Relaxed structures from a DFT study of an O vacancy near the interface of amorphous ZrO2 on amorphous Al2O3

They can include metastable forms and reference structures, such as a clean host or a free molecule. Learned potentials proposed many of the starting structures, and made any amorphous part.

A periodic cell (Al104O315Zr80, charge +1, net moment 1 μB), relaxed in HSE06:
499
Lattice="11 11 0 -11 11 0 0 0 23.5601" pbc="T T T"
Al 3.273 7.133 0.087
Al 3.268 18.134 0.105
O 0.696 4.505 0.155
Zr 0.011 6.55 0.169
O 0.695 15.51 0.156
Zr 0.009 17.556 0.172
O -3.88 7.28 0.447
Zr 1.095 9.461 0.401
Zr -6.389 13.227 0.442
Zr 4.612 13.245 0.431
Zr 1.097 20.466 0.396
O -1.399 3.077 0.523
O 7.109 7.253 0.494
O -1.403 14.081 0.53
O 3.725 5.409 0.556
O -8.713 11.148 0.59
O 2.281 11.148 0.589
O 3.719 16.409 0.564
Zr -2.887 12.792 0.827
Zr 8.114 12.789 0.809
Zr 4.465 9.983 1.039
O -0.906 8.273 1.067
Zr -2.95 8.903 1.066
Zr 8.033 8.901 1.054
Zr -6.533 9.973 1.064
O -0.918 19.276 1.057
O 1.653 7.553 1.261
O 1.643 18.558 1.275
O -6.638 7.754 1.445
O 4.365 7.757 1.428
O -2.442 10.939 1.421
O 8.561 10.941 1.414
O -3.597 5.011 1.588
O -3.598 15.984 1.606
O 0.848 1.944 1.683
O -4.698 9.787 1.749
O 6.297 9.802 1.732
O 0.846 12.948 1.683
Zr -5.684 5.758 1.912
Zr 5.322 5.763 1.905
O -6.655 12.047 2.004
O 4.34 12.061 1.99
O -6.025 14.644 2.009
O 4.983 14.656 2.012
O -0.786 5.848 2.112
O -0.783 16.851 2.111
Zr -0.009 3.807 2.17
Zr -0.011 14.816 2.175
O 0.745 9.8 2.39
O 0.735 20.815 2.382
O -4.042 12.618 2.61
O 6.951 12.622 2.583
O -7.703 9.85 2.703
O 3.309 9.854 2.685
Zr -8.944 11.578 2.775
Zr 2.066 11.58 2.766
O 1.585 4.308 3.108
Zr -0.353 8.031 3.076
O -2.516 8.933 3.117
O 8.487 8.947 3.109
O 1.583 15.322 3.111
Zr -0.363 19.055 3.064
Zr 2.975 7.912 3.235
Zr 2.972 18.915 3.266
Zr -2.73 5.34 3.39
O 3.921 6.116 3.375
O -4.355 6.696 3.379
O 6.643 6.7 3.374
Zr -3.594 10.764 3.402
Zr 7.408 10.782 3.395
Zr -2.736 16.34 3.413
O 3.92 17.121 3.39
O -1.532 3.59 3.559
Zr -5.836 13.374 3.607
Zr 5.169 13.37 3.601
O -1.535 14.59 3.567
O 1.264 7.056 3.894
O 1.248 18.084 3.92
O -7.708 12.551 4.132
O 3.285 12.575 4.113
O -1.981 11.682 4.233
O 9.021 11.697 4.236
O -4.07 14.925 4.216
O 6.949 14.936 4.221
O -1.616 6.939 4.391
O -1.603 17.959 4.381
O -4.918 9.61 4.485
O 6.096 9.599 4.471
O -10.041 11.724 4.467
O 0.974 11.712 4.468
Zr 2.656 4.977 4.618
Zr 2.671 15.963 4.622
O -6.603 14.9 4.701
O 4.414 14.898 4.707
Zr -3.543 7.948 4.885
Zr 7.479 7.957 4.87
O -0.085 8.933 4.966
Zr -2.663 13.481 5.013
Zr 8.342 13.495 5.016
O -0.087 19.963 4.958
O -7.518 8.406 5.141
O 3.475 8.397 5.113
O -4.563 12.492 5.188
O 6.453 12.484 5.151
Zr -0.602 10.804 5.53
Zr 10.388 10.817 5.543
O 1.811 3.386 5.666
O -3.488 5.994 5.729
O -2.48 9.578 5.691
O 8.522 9.592 5.703
O 1.829 14.383 5.664
O -3.454 16.976 5.672
Zr -8.691 12.398 5.972
Zr 2.326 12.383 5.965
Zr 5.838 15.742 6.001
Zr -5.162 15.762 5.971
Zr -0.106 7.134 6.088
Zr 4.788 9.437 6.141
Zr -0.063 18.16 6.063
O 1.597 5.912 6.166
Zr -6.22 9.474 6.168
O 1.636 16.929 6.161
O -0.979 1.929 6.285
O -0.786 5.151 6.302
O 4.143 11.398 6.292
O -0.984 12.914 6.256
O -0.75 16.192 6.296
O 4.161 5.912 6.429
O -6.888 11.441 6.382
O 4.181 16.9 6.468
O 6.509 8.312 6.645
O -3.252 3.466 6.694
O -4.511 8.345 6.66
O -3.24 14.485 6.682
O -9.744 10.866 6.777
O 1.278 10.851 6.775
Zr 0.749 4.109 7.231
O -6.088 14.307 7.199
O 4.901 14.252 7.201
Zr 0.784 15.136 7.227
Zr 5.747 12.402 7.427
Zr -5.235 12.455 7.431
O 1.131 19.099 7.445
Zr -2.489 5.236 7.529
O 1.11 8.079 7.455
Zr -2.46 16.245 7.499
Zr -3.193 9.728 7.576
Zr 7.817 9.684 7.594
O -1.078 10.461 7.585
O 9.915 10.461 7.614
O -3.21 11.826 7.637
O 7.774 11.791 7.629
Zr 2.882 6.886 7.652
O -1.567 7.261 7.663
Zr 2.908 17.904 7.675
O -1.583 18.31 7.662
O 1.629 2.315 7.939
O 5.825 10.34 7.926
O -5.173 10.393 7.942
O 1.597 13.311 7.909
O -4.529 16.343 7.936
O -4.553 5.27 7.979
O -7.212 8.744 7.968
O 3.778 8.716 7.954
Zr -1.418 12.61 8.239
Zr -1.46 1.603 8.255
O -0.968 3.712 8.438
O -0.93 14.713 8.388
O 1.568 5.427 8.549
Zr 0.743 9.869 8.454
O 1.591 16.463 8.543
Zr 0.74 20.874 8.457
O 4.017 11.992 8.871
Zr 5.135 15.204 9.044
Zr -5.831 15.305 9.023
O -6.891 12.066 9.065
O 6.186 13.391 9.218
O -4.771 13.477 9.179
O 4.06 6.071 9.387
O -0.001 0.749 9.535
O -2.621 9.22 9.45
O 8.367 9.238 9.518
Zr -6.665 10.05 9.549
Zr 4.317 10.047 9.509
O 0.011 11.716 9.511
O -2.323 16.548 9.524
O 4.126 17.054 9.456
O -2.394 5.567 9.557
O 3.305 3.615 9.821
O 2.213 10.43 9.766
O -8.789 10.461 9.77
Zr -8.778 12.779 9.84
Zr 2.305 12.772 9.76
O 3.247 14.64 9.753
Zr -1.51 7.418 9.897
Zr -1.53 18.417 9.901
O 0.064 19.707 10.039
O -2.079 2.167 10.117
O 0.069 8.709 10.056
O -1.992 13.197 10.111
O 5.766 8.44 10.22
O -5.227 8.525 10.167
O 2.322 18.406 10.309
O 2.282 7.379 10.353
Zr 2.171 5.272 10.478
Zr 2.197 16.339 10.479
O 0.878 3.67 10.647
Zr -1.405 4.048 10.617
O 0.873 14.746 10.637
Zr -1.293 15.058 10.587
O 5.837 10.901 10.686
O -5.162 10.955 10.768
Zr -5.546 12.877 10.932
Zr 4.354 7.316 11.048
O -5.32 15.17 11.018
O -0.355 6.029 11.082
Zr -6.513 7.3 11.095
Zr 5.692 12.852 11.108
O 5.625 15.01 11.068
O -0.323 17.098 11.088
Zr 7.264 9.546 11.218
Zr -3.676 9.614 11.168
O -7.34 9.141 11.446
O 3.632 9.159 11.435
Zr -0.785 11.859 11.449
O 3.772 12.605 11.437
Zr -0.842 0.845 11.465
O -7.399 12.581 11.513
O -2.521 7.836 11.57
Zr 1.539 8.953 11.59
O -2.677 18.693 11.553
Zr 1.555 19.948 11.566
O 1.355 12.443 11.703
O 1.222 1.415 11.808
O -2.712 11.281 11.884
O 8.19 11.328 11.932
O -2.758 4.471 12.136
O -2.563 15.487 12.144
O -0.854 2.744 12.238
O 3.261 5.901 12.201
O -4.82 6.561 12.195
O 3.293 16.913 12.214
Al -4.478 4.826 12.279
O -0.031 10.13 12.309
O -0.752 13.709 12.256
Al 0.942 14.162 12.348
Al -4.23 15.063 12.336
O -0.087 21.08 12.289
Al 0.851 3.17 12.389
O -4.346 13.289 12.57
Al -0.217 6.27 12.853
Al 2.78 12.219 12.886
Al -0.159 17.279 12.855
O 1.132 7.458 13.016
Al -8.32 12.225 12.98
O 6.48 13.122 12.953
O 1.182 18.466 13.013
Al -3.419 7.334 13.089
O -4.001 9.078 13.119
O 0.668 4.78 13.223
O 7.108 9.074 13.221
O 0.735 15.779 13.191
Al -3.369 18.299 13.193
O -8.922 10.435 13.383
O 2.111 10.507 13.418
Al -2.95 12.385 13.424
Al 8.107 12.346 13.516
O 2.175 2.897 13.566
O 2.239 13.875 13.552
O -1.883 6.316 13.675
O -1.79 17.352 13.727
Al 2.773 6.585 13.807
O 4.27 11.639 13.817
O -1.226 11.76 13.848
O 9.815 11.76 13.836
Al 2.786 17.583 13.817
O -6.836 11.676 13.923
O -4.267 15.774 13.945
O -4.379 4.646 14.046
Al 0.286 21.654 14.045
Al -2.589 4.567 14.127
O -7.41 8.18 14.133
Al 0.305 10.712 14.065
O 3.518 8.214 14.159
Al -2.472 15.626 14.168
Al -7.473 9.985 14.404
Al 3.57 10.036 14.438
Al 5.626 12.545 14.414
O -2.392 13.858 14.411
O -2.348 2.836 14.451
O 4.432 5.928 14.616
O -4.033 11.486 14.565
O 7.031 11.476 14.729
O 4.389 16.895 14.73
Al -4.113 9.694 14.761
Al 1.499 15.078 14.825
Al 1.528 4.056 14.861
O 6.796 7.303 14.938
O -4.198 7.364 14.897
Al 6.872 9.709 14.857
Al -5.582 12.245 14.986
Al -0.833 13.134 15.049
O 0.841 1.161 15.077
Al -0.784 2.119 15.091
O 0.811 12.225 15.088
Al -6.051 7.565 15.194
Al 4.904 7.582 15.182
Al -5.5 15.713 15.21
O 1.931 16.826 15.243
O 1.997 5.789 15.252
Al 5.419 15.633 15.32
O 5.191 9.495 15.419
O -5.797 9.572 15.368
O -0.183 9.671 15.409
O -5.707 13.962 15.428
O -0.232 14.876 15.441
O -0.229 20.633 15.394
O -0.167 3.818 15.504
O 5.214 13.836 15.57
O -2.772 9.23 15.81
O 8.202 9.183 15.89
O -2.57 5.221 15.968
O -8.05 10.654 15.958
O 3.065 10.825 15.957
O -2.587 16.227 15.987
Al -2.79 7.348 16.089
Al -2.809 18.336 16.14
O 2.38 3.116 16.179
Al -8.841 12.258 16.24
Al 2.152 12.35 16.224
O 2.332 14.204 16.179
O -1.021 7.101 16.376
O -1.04 18.093 16.433
Al -1.665 10.45 16.526
O 9.613 12.222 16.497
O -1.4 12.254 16.486
Al -0.77 5.186 16.607
Al 9.31 10.427 16.562
Al -0.796 16.193 16.625
Al 0.054 8.473 16.689
Al 0.043 19.471 16.695
O 4.325 7.348 16.847
O -5.83 11.902 16.781
O -6.577 7.555 16.87
Al 2.249 6.23 16.994
Al 2.16 17.22 16.986
Al -6.657 10.27 17.087
O -5.163 15.834 17.056
O 5.862 15.916 17.061
Al 4.325 10.335 17.196
Al -5.509 13.611 17.215
O 1.62 7.911 17.341
Al 5.48 13.433 17.341
O 1.617 18.91 17.335
Al -3.357 4.646 17.497
O 0.698 5.501 17.537
O 5.273 11.761 17.476
O -3.764 13.849 17.539
O 7.228 13.852 17.533
Al -3.364 15.668 17.532
O 0.664 16.482 17.559
O -3.612 7.228 17.688
O -3.671 18.134 17.702
O -0.661 9.722 17.817
O -2.986 11.01 17.824
O 8.011 10.984 17.826
Al -2.487 12.683 17.765
Al 8.491 12.662 17.752
O -0.643 20.719 17.821
O -8.515 12.48 17.943
O 2.45 12.551 17.933
Al 2.52 3.331 17.964
Al 5.59 7.629 18.013
Al -5.319 7.761 18.038
Al 2.514 14.394 17.967
O 3.178 16.225 18.033
O -1.436 4.355 18.102
O 3.169 5.134 18.063
O -1.467 15.363 18.114
O 5.527 9.357 18.189
O -5.376 9.532 18.173
O -7.954 10.053 18.409
O 2.95 10.073 18.393
Al 4.866 4.97 18.638
O -6.597 14.122 18.557
O 4.366 14.209 18.568
Al 4.887 16.049 18.611
Al 2.116 8.651 18.882
Al 6.877 10.235 18.904
Al 2.155 19.648 18.869
Al -3.982 10.217 18.988
O 1.139 3.517 19.123
Al 0.133 5.035 19.216
O -3.4 5.111 19.233
O 1.147 14.557 19.152
O -1.897 2.052 19.326
O -5.666 6.654 19.349
O -1.895 13.072 19.345
Al 0.114 16.048 19.252
O -3.419 16.112 19.273
O 5.267 6.572 19.358
Al -0.32 10.38 19.431
Al 2.656 11.512 19.445
Al -0.319 21.371 19.436
Al -2.991 6.92 19.466
Al -8.339 11.476 19.472
Al -3.009 17.951 19.477
O -1.261 6.806 19.666
O 7.641 8.838 19.702
O -1.275 17.834 19.677
Al -2.207 3.83 19.772
O -3.323 8.798 19.754
O 0.65 8.972 19.835
O -10.156 11.62 19.764
O 0.835 11.638 19.759
Al -2.222 14.843 19.799
O 0.682 19.975 19.822
O 1.124 6.221 20.165
O 3.02 7.924 20.179
O 1.114 17.234 20.177
O 3.033 18.915 20.183
O -4.319 11.436 20.285
O 6.669 11.417 20.283
Al 0.968 2.303 20.399
Al 0.981 13.314 20.405
O -5.706 15.421 20.445
O 5.298 15.474 20.419
O -8.274 12.995 20.461
O 2.733 13.01 20.46
Al 0.001 7.527 20.604
O -1.585 10.791 20.565
O 9.43 10.782 20.577
Al -7.062 14.209 20.618
Al 3.949 14.239 20.568
Al 0.003 18.55 20.605
O -0.759 4.208 20.739
Al -2.76 12.298 20.737
Al 8.23 12.275 20.715
O -7.279 10.624 20.786
O 3.714 10.636 20.754
O -0.773 15.233 20.753
Al 2.677 6.307 21.023
O 7.795 14.041 21.041
Al 2.672 17.311 21.031
O -3.201 14.045 21.072
Al -5.311 6.085 21.178
Al 5.684 6.072 21.176
O -3.735 6.913 21.193
O -3.775 17.959 21.173
O 2.948 4.519 21.366
Al 7.211 8.695 21.41
Al -7.057 8.865 21.408
Al 3.929 8.885 21.393
Al 5.233 11.29 21.441
O 2.955 15.53 21.362
Al -3.768 8.639 21.465
Al -5.748 11.266 21.463
O -5.968 13.216 21.619
O 5.034 13.245 21.586
O -5.349 9.351 21.685
O 5.627 9.368 21.699
O 4.292 6.945 21.94
O -6.7 6.954 21.95
Al -4.657 14.451 21.867
Al 6.35 14.458 21.852
O 0.429 2.401 22.111
O 0.423 13.41 22.11
O 0.03 8.035 22.306
Al -1.501 10.633 22.321
Al 9.493 10.63 22.329
O 0.041 19.053 22.309
O -2.555 12.019 22.501
O 8.437 12.019 22.487
Al -0.681 3.842 22.562
O -4.665 5.06 22.595
O -2.614 9.301 22.609
O 8.363 9.3 22.598
Al -0.684 14.849 22.572
O -4.645 16.064 22.59
O 1.924 6.343 22.672
O 1.926 17.35 22.679
O -1.612 5.482 22.952
O -1.615 16.489 22.962
Al 2.463 4.544 23.134
O -7.899 8.925 23.069
O 3.092 8.928 23.056
O 0.031 10.938 23.078
Al 2.462 15.546 23.13
O 0.026 21.941 23.088
O -5.932 11.332 23.238
O 5.041 11.358 23.216
Al 1.242 1.535 23.513
O 2.744 2.771 23.454
Al -3.289 5.707 23.504
Al 1.241 12.539 23.512
O -4.45 13.686 23.522
O 6.552 13.688 23.506
O 2.739 13.776 23.453
Al -3.285 16.692 23.534

A periodic cell (Al104O315Zr80), relaxed in HSE06:
499
Lattice="11 11 0 -11 11 0 0 0 23.5601" pbc="T T T"
Al 3.274 7.131 0.088
Al 3.274 18.133 0.091
O 0.697 4.506 0.159
Zr 0.012 6.552 0.175
O 0.697 15.505 0.155
Zr 0.014 17.551 0.17
Zr 1.094 9.462 0.398
Zr -6.383 13.233 0.428
Zr 4.614 13.233 0.433
Zr 1.096 20.463 0.393
O -1.402 3.078 0.526
O -3.892 7.262 0.491
O 7.112 7.252 0.49
O -1.401 14.077 0.525
O 3.727 5.408 0.556
O -8.718 11.149 0.585
O 2.284 11.146 0.589
O 3.724 16.41 0.561
Zr -2.888 12.783 0.808
Zr 8.113 12.79 0.809
Zr 4.465 9.974 1.048
O -0.914 8.276 1.067
Zr -2.965 8.911 1.064
Zr 8.039 8.895 1.054
Zr -6.53 9.978 1.052
O -0.914 19.273 1.062
O 1.652 7.555 1.267
O 1.645 18.557 1.268
O -6.636 7.757 1.436
O 4.363 7.754 1.433
O -2.434 10.937 1.412
O 8.556 10.94 1.422
O -3.593 4.995 1.602
O -3.592 15.988 1.601
O 0.849 1.949 1.684
O 6.298 9.79 1.736
O 0.851 12.946 1.682
O -4.702 9.802 1.75
Zr -5.676 5.766 1.905
Zr 5.324 5.761 1.903
O -6.666 12.055 1.992
O 4.34 12.055 1.998
O -6.018 14.65 2.009
O 4.982 14.654 2.011
O -0.787 5.848 2.116
O -0.783 16.849 2.111
Zr -0.007 3.815 2.178
Zr -0.009 14.811 2.17
O 0.741 9.812 2.388
O 0.739 20.811 2.383
O -4.058 12.613 2.568
O 6.954 12.624 2.594
O -7.698 9.854 2.693
O 3.305 9.85 2.696
Zr -8.937 11.582 2.767
Zr 2.068 11.584 2.768
O 1.582 4.321 3.123
Zr -0.368 8.059 3.074
O -2.517 8.946 3.118
O 8.488 8.942 3.11
O 1.58 15.315 3.118
Zr -0.351 19.047 3.067
Zr 2.97 7.91 3.245
Zr 2.98 18.917 3.255
Zr -2.73 5.343 3.402
O 3.919 6.115 3.378
O -4.354 6.699 3.383
O 6.647 6.697 3.378
Zr -3.592 10.787 3.426
Zr 7.415 10.778 3.386
Zr -2.727 16.343 3.401
O 3.924 17.123 3.385
O -1.531 3.592 3.57
Zr -5.826 13.366 3.594
Zr 5.168 13.383 3.605
O -1.529 14.598 3.565
O 1.246 7.093 3.908
O 1.262 18.07 3.904
O -7.715 12.573 4.115
O 3.285 12.584 4.117
O -1.952 11.715 4.199
O -4.057 14.931 4.218
O 6.944 14.939 4.224
O 9.016 11.691 4.251
O -1.616 6.955 4.392
O -1.604 17.955 4.386
O -4.926 9.59 4.47
O 6.099 9.613 4.476
O -10.029 11.721 4.471
O 0.975 11.727 4.469
Zr 2.68 4.965 4.63
Zr 2.66 15.981 4.624
O -6.582 14.889 4.712
O 4.408 14.912 4.708
Zr -3.539 7.961 4.876
Zr 7.474 7.956 4.876
O -0.108 8.959 4.973
Zr -2.658 13.494 5.011
Zr 8.337 13.497 5.025
O -0.074 19.956 4.959
O -7.524 8.406 5.134
O 3.482 8.392 5.128
O -4.517 12.452 5.118
O 6.442 12.506 5.177
Zr -0.612 10.831 5.529
Zr 10.401 10.814 5.542
O 1.825 3.389 5.674
O -3.483 5.999 5.718
O -2.512 9.647 5.673
O 8.539 9.575 5.702
O 1.826 14.399 5.678
O -3.467 16.99 5.704
Zr -8.673 12.396 5.966
Zr 2.321 12.4 5.967
Zr -5.148 15.746 5.989
Zr 5.835 15.76 5.995
Zr -0.09 7.155 6.077
Zr 4.787 9.459 6.144
Zr -0.084 18.158 6.081
O 1.612 5.923 6.156
Zr -6.216 9.467 6.157
O 1.619 16.936 6.17
O -0.975 1.938 6.279
O -0.779 5.18 6.304
O -6.856 11.434 6.313
O 4.132 11.417 6.308
O -0.998 12.923 6.272
O -0.768 16.178 6.299
O 4.167 5.899 6.436
O 4.173 16.914 6.47
O 6.502 8.335 6.648
O -3.247 3.489 6.695
O -4.494 8.343 6.657
O -3.26 14.488 6.684
O -9.72 10.87 6.783
O 1.269 10.871 6.776
Zr 0.752 4.131 7.228
O -6.088 14.285 7.214
O 4.897 14.275 7.201
Zr 0.764 15.142 7.239
O 1.124 8.099 7.444
Zr 5.751 12.429 7.433
Zr -2.486 5.26 7.527
Zr -5.263 12.433 7.492
Zr -2.472 16.25 7.525
O 1.123 19.106 7.452
Zr 2.898 6.903 7.645
Zr -3.191 9.73 7.582
Zr 7.815 9.716 7.581
O -1.085 10.472 7.589
O 9.928 10.471 7.603
O 7.785 11.818 7.632
O -1.578 7.303 7.656
O -3.228 11.832 7.673
Zr 2.897 17.916 7.683
O -1.563 18.284 7.662
O 1.594 2.33 7.932
O -5.178 10.372 7.935
O 5.823 10.37 7.923
O 1.577 13.321 7.924
O -4.55 5.295 7.975
O 3.789 8.735 7.962
O -7.218 8.751 7.971
O -4.543 16.314 7.965
Zr -1.435 1.616 8.253
Zr -1.436 12.62 8.259
O -0.966 3.732 8.428
O -0.967 14.731 8.415
O 1.565 5.465 8.54
Zr 0.738 9.883 8.452
O 1.578 16.467 8.55
Zr 0.757 20.886 8.467
O -6.981 12.027 8.908
O 4.02 12.028 8.901
Zr 5.13 15.232 9.036
Zr -5.851 15.267 9.047
O 6.191 13.426 9.217
O -4.818 13.452 9.247
O 4.079 6.083 9.401
O 4.121 17.07 9.447
O 0.011 0.741 9.527
O 8.365 9.233 9.47
O -2.626 9.258 9.478
Zr 4.321 10.08 9.517
O -0.004 11.73 9.527
O -2.377 5.589 9.556
Zr -6.662 10.069 9.556
O -2.37 16.583 9.556
O 3.262 3.657 9.784
O -8.783 10.448 9.804
O 2.206 10.455 9.764
Zr -8.72 12.792 9.79
Zr 2.272 12.796 9.783
O 3.247 14.651 9.764
Zr -1.523 7.449 9.913
Zr -1.504 18.438 9.906
O 0.074 8.714 10.047
O 0.078 19.719 10.045
O -2.039 2.18 10.122
O -2.028 13.189 10.129
O -5.22 8.541 10.186
O 5.776 8.473 10.228
O 2.307 7.411 10.335
O 2.316 18.411 10.306
Zr 2.156 5.314 10.468
Zr 2.171 16.338 10.488
O 0.859 3.723 10.64
Zr -1.381 4.061 10.615
O 0.866 14.73 10.643
Zr -1.376 15.07 10.632
O 5.853 10.949 10.671
O -5.145 11.006 10.697
Zr 4.369 7.331 11.045
O -0.349 6.066 11.089
Zr -6.515 7.298 11.092
Zr 5.633 12.889 11.096
Zr -5.373 12.954 11.14
O 5.62 15.041 11.068
O -5.335 15.128 11.073
O -0.334 17.07 11.095
Zr -3.705 9.64 11.19
Zr 7.295 9.595 11.192
O 3.637 9.179 11.429
Zr -0.793 0.862 11.466
O -7.326 9.14 11.453
Zr -0.797 11.879 11.469
O -7.28 12.634 11.475
O 3.724 12.607 11.454
O -2.528 7.87 11.592
Zr 1.541 8.973 11.588
O -2.527 18.846 11.583
Zr 1.575 19.953 11.578
O 1.309 1.447 11.749
O 1.314 12.444 11.739
O -2.745 11.335 11.931
O 8.247 11.314 11.921
O -2.739 4.467 12.126
O -2.719 15.466 12.127
O -0.802 2.745 12.249
O 3.286 5.92 12.193
O -4.809 6.575 12.19
Al -4.425 16.059 12.237
O 3.282 16.923 12.201
Al -4.457 4.844 12.268
O -0.041 10.127 12.3
O -0.787 13.75 12.263
O -0.027 21.119 12.291
Al 0.902 3.181 12.369
Al 0.917 14.182 12.366
Al -0.206 6.28 12.86
Al -8.253 12.225 12.926
Al 2.753 12.219 12.912
O -4.52 13.071 12.947
O 6.48 13.084 12.921
Al -0.188 17.276 12.87
O 1.148 7.467 13.009
O 1.163 18.464 13.012
Al -3.427 7.357 13.109
O 6.971 9.061 13.148
Al -3.418 18.304 13.1
O 0.714 4.794 13.208
O -4.018 9.108 13.155
O 0.739 15.791 13.209
O -8.88 10.473 13.406
O 2.112 10.479 13.412
Al -2.884 12.333 13.52
Al 8.118 12.322 13.504
O 2.214 2.891 13.56
O 2.226 13.879 13.558
O -1.874 6.313 13.677
O -1.834 17.308 13.699
Al 2.775 6.582 13.805
O 4.251 11.638 13.826
O -1.167 11.763 13.848
O 9.836 11.757 13.835
Al 2.773 17.583 13.81
O -6.758 11.648 13.85
O -4.364 4.635 14.029
O -4.367 15.65 14.001
Al -2.579 4.557 14.125
O -7.432 8.187 14.138
O 3.563 8.194 14.123
Al -10.672 10.677 14.063
Al 0.322 10.689 14.073
Al -2.586 15.556 14.1
O -2.352 2.82 14.434
Al -7.417 10.013 14.439
Al 3.583 10.019 14.436
Al -5.367 12.519 14.425
Al 5.637 12.516 14.401
O -2.351 13.828 14.443
O 4.406 5.887 14.645
O 7.037 11.433 14.692
O -3.957 11.452 14.724
O 4.403 16.874 14.665
Al -4.138 9.681 14.834
Al 6.861 9.653 14.826
Al 1.531 15.072 14.849
Al 1.526 4.071 14.851
O -4.207 7.337 14.897
O 6.781 7.346 14.921
O 0.845 1.188 15.096
Al -0.784 2.118 15.085
O 0.843 12.193 15.106
Al -0.784 13.127 15.093
O 1.97 5.815 15.25
Al -6.079 7.544 15.189
Al 4.914 7.551 15.187
Al -5.566 15.636 15.274
Al 5.422 15.622 15.295
O 1.966 16.818 15.254
O -5.811 9.495 15.43
O 5.184 9.495 15.428
O -0.193 9.64 15.398
O -0.19 20.637 15.394
O -0.178 3.832 15.479
O -5.766 13.847 15.534
O 5.238 13.824 15.538
O -0.17 14.833 15.483
O -2.773 9.175 15.838
O 8.231 9.174 15.834
O -2.576 5.206 15.965
O -7.963 10.762 15.962
O 3.054 10.783 15.958
O -2.58 16.214 15.966
Al -2.799 7.31 16.09
Al -2.797 18.305 16.095
O 2.376 3.169 16.18
Al -8.821 12.313 16.236
Al 2.182 12.325 16.235
O 2.387 14.177 16.18
O -1.026 7.079 16.387
O -1.026 18.082 16.401
Al -1.687 10.421 16.546
Al 9.314 10.417 16.542
O -1.397 12.22 16.493
O 9.604 12.217 16.486
Al -0.773 5.18 16.61
Al -0.777 16.182 16.607
Al 0.046 8.457 16.688
Al 0.05 19.458 16.688
O 4.323 7.369 16.848
O -6.656 7.376 16.854
Al 2.238 6.235 16.994
Al 2.229 17.232 16.997
O -5.16 15.884 17.051
O 5.845 15.876 17.057
Al -6.658 10.307 17.173
Al 4.341 10.309 17.178
O 1.613 7.909 17.344
Al -5.518 13.439 17.305
Al 5.487 13.427 17.315
O 1.617 18.908 17.345
O -5.746 11.768 17.363
O 5.268 11.756 17.413
Al -3.367 4.65 17.503
O 0.696 5.49 17.541
O 7.234 13.846 17.529
O -3.771 13.851 17.53
Al -3.372 15.657 17.501
O 0.694 16.488 17.543
O -3.646 7.154 17.678
Al 8.487 12.649 17.747
Al -2.519 12.652 17.747
O -3.65 18.154 17.681
O -0.654 9.705 17.816
O -2.988 10.969 17.822
O 8.014 10.968 17.817
O -0.648 20.709 17.813
O -8.553 12.526 17.945
O 2.453 12.532 17.945
Al 2.51 3.369 17.971
Al -5.381 7.64 18.008
Al 5.609 7.628 17.999
Al 2.515 14.374 17.973
O -1.441 4.361 18.107
O 3.168 5.168 18.07
O -1.441 15.362 18.108
O 3.172 16.174 18.071
O -5.449 9.37 18.199
O 5.543 9.356 18.194
O -8.024 10.059 18.404
O 2.968 10.061 18.399
Al 4.878 4.979 18.623
O -6.619 14.162 18.58
O 4.384 14.166 18.582
Al 4.882 15.984 18.626
Al 2.119 8.648 18.882
Al -4.088 10.21 18.922
Al 6.897 10.217 18.909
Al 2.123 19.647 18.882
O 1.137 3.536 19.145
O 1.142 14.537 19.146
Al 0.119 5.041 19.225
O -3.41 5.101 19.246
Al 0.118 16.038 19.225
O -3.412 16.104 19.245
O -1.905 2.048 19.322
O -1.906 13.049 19.32
O -5.701 6.585 19.358
O 5.288 6.581 19.354
Al -0.326 10.371 19.428
Al -0.326 21.371 19.428
Al -3.004 6.93 19.461
Al -8.344 11.493 19.454
Al 2.657 11.495 19.451
Al -3.007 17.937 19.458
O -1.273 6.815 19.668
O -3.338 8.816 19.714
O 7.658 8.827 19.707
O -1.276 17.821 19.67
Al -2.217 3.823 19.775
O 0.655 8.969 19.839
O -10.166 11.623 19.765
O 0.834 11.624 19.76
Al -2.218 14.825 19.772
O 0.657 19.969 19.837
O 1.11 6.221 20.175
O 3.02 7.914 20.18
O 1.108 17.22 20.177
O 3.022 18.912 20.181
O -4.329 11.408 20.279
O 6.669 11.408 20.279
Al 0.971 2.302 20.402
Al 0.972 13.302 20.401
O -5.692 15.43 20.449
O -8.276 12.994 20.47
O 2.725 12.994 20.471
O 5.309 15.433 20.451
Al -0.007 7.531 20.608
O -1.576 10.782 20.573
O 9.424 10.783 20.574
Al -7.054 14.212 20.584
Al 3.946 14.212 20.585
Al -0.007 18.532 20.606
O -0.776 4.214 20.747
Al -2.771 12.273 20.714
Al 8.227 12.27 20.715
O -0.776 15.212 20.744
O -7.283 10.623 20.769
O 3.718 10.623 20.764
Al 2.673 6.302 21.019
O -3.207 14.03 21.046
O 7.793 14.029 21.049
Al 2.671 17.302 21.02
Al -5.311 6.073 21.179
Al 5.689 6.072 21.173
O -3.755 6.936 21.179
O -3.762 17.944 21.171
O 2.956 4.519 21.359
Al -3.776 8.67 21.421
Al 7.221 8.679 21.411
Al -7.063 8.87 21.396
Al 3.936 8.871 21.393
Al -5.758 11.271 21.448
Al 5.24 11.273 21.448
O 2.956 15.52 21.361
O -5.969 13.218 21.603
O 5.032 13.221 21.605
O -5.361 9.352 21.694
O 5.636 9.355 21.696
Al -4.656 14.455 21.845
Al 6.344 14.455 21.85
O -6.703 6.946 21.944
O 4.296 6.946 21.941
O 0.426 2.405 22.113
O 0.427 13.403 22.112
O 0.033 8.038 22.313
Al -1.507 10.626 22.324
Al 9.493 10.626 22.323
O 0.035 19.04 22.31
O -2.566 12.012 22.488
O 8.433 12.011 22.491
Al -0.684 3.845 22.564
O -4.647 5.062 22.598
O -2.628 9.293 22.603
O 8.369 9.294 22.6
Al -0.684 14.842 22.562
O -4.645 16.062 22.592
O 1.927 6.342 22.673
O 1.928 17.343 22.674
O -1.611 5.488 22.962
O -1.611 16.485 22.958
Al 2.465 4.543 23.127
O -7.903 8.925 23.061
O 3.096 8.925 23.06
O 0.026 10.937 23.084
Al 2.466 15.543 23.128
O 0.022 21.937 23.088
O -5.94 11.34 23.227
O 5.053 11.342 23.227
Al 1.244 1.54 23.512
O 2.744 2.774 23.455
Al -3.284 5.703 23.524
Al 1.243 12.536 23.51
O -4.448 13.69 23.506
O 6.55 13.689 23.512
O 2.744 13.773 23.456
Al -3.283 16.692 23.524
